Within r²SCAN, (O2)_i in a-GaZnO (Ga:Zn = 2:1) (charge -1, as a superoxide ion, with O bonded to Ga at 2.07 Å, and O bonded to Ga at 2.08 Å) (remark: a learned potential made the glass) is found to have a length of the O-O bond of 1.319 Å, a highest harmonic vibrational frequency of the defect atoms (host fixed) of 1198 1/cm and a mean Bader charge on those oxygen atoms of -0.37 e.

Within r²SCAN, an O atom (neighbours Ga at 1.85 Å (which has 4 O), Ga at 1.87 Å (3 O), In at 2.19 Å (5 O); 2.65 Å from the defect) at an O vacancy (charge +1; the missing O was bonded to 3 In and 1 Ga; nearest metals Ga at 1.8 Å, In at 2.4 Å, In at 2.5 Å, In at 2.6 Å and Zn at 3.0 Å) in a-InGaZnO (In:Ga:Zn = 1:3:2) (remark: not checked against measurements; a learned potential made the glass; this form is never the stable one in HSE06) is found to have a ¹⁷O a_iso of -62.9 MHz, a smallest-magnitude ¹⁷O A-tensor principal component of -54.2 MHz, an intermediate-magnitude principal component of the oxygen-17 hyperfine interaction of -54.2 MHz and a ¹⁷O hyperfine principal value (largest in magnitude) of -80.3 MHz.

Within r²SCAN+rVV10, the reaction C2H5* → H* + C2H4(g) (β-hydride elimination; the group's β H atom goes to a surface P atom that is bonded to its site) at two bonded surface atoms (In-C2H5 and bare P) on otherwise uncovered (110) surface of InP (surface supercell of 1.47 nm²) (remark: not checked against measurements; the reference surface relaxed to a lower form) is found to have a reaction energy including product desorption of 0.74 eV, a reaction energy to the adsorbed products, before desorption of 0.49 eV and a desorption energy of the gas-phase product of 0.25 eV.

Within ωB97M-V//r²SCAN+rVV10, atomic Cl adsorbed on fluorinated α-Al2O3(0001), with 15.3 bridging F per nm² (at an adsorbate coverage of 0.73 per square nanometre) (remark: not checked against measurements) is found to have an adsorption energy (negative if bound) of -0.08 eV and a ΔE_ads relative to ½ Cl2(g) of 1.17 eV.

Within r²SCAN+rVV10, the band of the umbrella of GeH3 bonded to Si (2 modes per cell) at the reacting site after the step Ge2H6(g) → GeH3* + GeH3* (at the two atoms of one dimer (bare Si and bare Si)) on otherwise H-covered Si(001)-2×1 (2.4 nm² cell) (remark: the product may have lower forms) is found to have a harmonic wavenumber of the lowest mode in the band of 765 1/cm, a highest harmonic normal-mode frequency within the band of 781 1/cm, a harmonic frequency (E ⊥ surface) of 781 1/cm and a harmonic IR band position for light polarized parallel to the surface of 765 1/cm.

A C_{i} center in orthorhombic zirconium disilicide (ZrSi2) (space group Cmcm) was studied in PBEsol + defect scattering theory (remark: not checked against measurements), where its isotropic average of the dilute-limit defect resistivity per at.% equals 40.0 μΩ cm per at.%.

Within transition-state theory on rev-vdW-DF2//r²SCAN+rVV10, the reaction Ru(dmbd)(CO)2* + H2 → Ru(dmbd)(CO)(H2)* + CO (with the co-reactant's H-H bond parted) on amorphous Si3N4 with 4.3 NH2 and 4.3 NH per nm², carrying the product of Ru(dmbd)(CO)3 → Ru(dmbd)(CO)2* + CO (1.16 nm² cell, gas at 10 Pa) (remark: not checked against measurements; its edge-sharing tetrahedra may be unusually reactive; one patch of a glass that a learned potential made; the ligand could probably leave far faster unaided; the slab has a lower form; with estimated vibrations) is found to have a log₁₀ of the net reaction rate per surface site (s⁻¹) at 150 °C, side reactions ignored of -22.2, a log₁₀ of the net reaction rate per surface site (s⁻¹) at 250 °C, side reactions ignored of -17.5, a log₁₀ of the net reaction rate per surface site (s⁻¹) at 350 °C, side reactions ignored of -14.3 and a log₁₀ of the net reaction rate per surface site (s⁻¹) at 450 °C, side reactions ignored of -11.9.

tetragonal (P42/nmc) Hf0.5Zr0.5O2 with uncompensated O vacancies on 3.12% of the O sites (in-plane lattice fixed to the polar phase's (111) plane at -2% biaxial strain, most stable orientation of this phase, one Hf16Zr16O62 special quasirandom structure) was studied in r²SCAN+rVV10 (remark: the tetragonal cell is distorted, and is tetragonal only on average; the atoms moved further after the cell was relaxed, which leaves some stress), where its mean Z* of Hf equals 5.34 e, its mean Z* of Zr equals 5.09 e and its mean Z* of O equals -2.69 e.

Within r²SCAN+rVV10, a free-standing (100) slab of monoclinic (P21/c) HfO2 with 3 cation layers (nothing adsorbed on either face) (remark: not checked against measurements; it may have no barrier to the lower form; only metastable) is found to have a γ_surf (mean of both faces) of 2.55 J m⁻², an energy measured from that of the bulk P21/c monoclinic structure of 1442.7 meV per cation, an E_rel with respect to the lowest minimum located for this film of 365 meV per cation and an absolute vacuum-level difference between the two surfaces of 1.14 eV.

Within RPBE//rev-vdW-DF2, layer of Ta adatoms on the Si-terminated (10-12) surface of TaSi2 (A = 1.53 nm²) (remark: not checked against measurements; the surface itself rearranges; lies above a mixture of thinner and denser layers in rev-vdW-DF2; may be far too high, as forms that rebuild the surface were set aside) is found to have an average formation energy per adsorbate at a coverage of 5.9 nm⁻², relative to bulk Ta of 0.33 eV, an average formation energy per adsorbate at a coverage of 9.8 nm⁻², relative to bulk Ta of 0.53 eV and an average formation energy per adsorbate at a coverage of 15.7 nm⁻², relative to bulk Ta of 0.33 eV.

Within RPBE-D3(0) on r²SCAN+rVV10 geometries, one NO molecule on a suspended pristine bilayer of hexagonal SiO2 (in its well within the opening) is found to have a magnetic moment from the integrated net spin density of 1 Bohr magnetons.

The reaction MoO2Cl2 → MoO2Cl* + Cl* at a full inhibitor layer of pyridine (bound by pyridine → C5H4N* + ½ H2; 4.7 per nm²) on bare W(110) (1.48 nm² cell) was studied in r²SCAN+rVV10 (remark: not checked against measurements; the inhibitors move aside, over an unknown barrier; the top may be a constrained point on the way into the layer), where its apparent barrier (transition state vs. separated reactants) equals 0.04 eV.

Within r²SCAN ΔSCF, an O atom (neighbours Zn at 1.96 Å (which has 3 O), In at 2.02 Å (5 O), In at 2.18 Å (6 O); 3.08 Å from the defect) at an O vacancy holding one H (charge +1; as H on metal; the missing O was bonded to 1 In and 3 Zn; nearest metals Zn at 1.9 Å, Zn at 2.0 Å, In at 2.0 Å, Zn at 2.8 Å and Zn at 3.3 Å) in amorphous InGaZnO4 (remark: not checked against measurements; a learned potential made the glass; includes a lasting rearrangement of the glass; without the cell's charged background, about 0.2 eV higher per unit of positive charge) is found to have an oxygen 1s core-level binding energy minus its mean value in the film without defects of -0.34 eV.

SiFN(CH3)2/RuSi(110) (CsCl-type, Ru/Si-terminated) was studied in rev-vdW-DF2 (remark: this method missed its lab check), where its ΔE_f (references: CH4(g), NH3(g), SiH4(g), HF(g), H2(g)) equals -1.23 eV.

the dissociation of adsorbed MoO(OH)Cl2 into adsorbed MoO2Cl2 and H on Mo/N-terminated β-Mo2N(001) was studied in harmonic transition-state theory on rev-vdW-DF2 (remark: this method missed its lab check on barriers), where its log10(k_1/s⁻¹), forward step, T = 200 °C equals 3.1, its log10(k_1/s⁻¹), forward step, T = 300 °C equals 4.7, its log10(k_1/s⁻¹), forward step, T = 400 °C equals 5.9 and its lg(k_rev/s⁻¹) at 300 °C, site-normalised, unit coverages equals -1.9.

Within a collision-limit estimate on ωB97M(2)//PBE0-D3(BJ), the gas-phase reaction SbCl3(NH2Me) → SbCl3 + MeNH2 (remark: not checked against measurements) is found to have an upper-bound log10 k(p→∞) at 200 °C, with k in s⁻¹ of 11.9 and an upper-bound log10 k(p→∞) at 300 °C, with k in s⁻¹ of 12.9.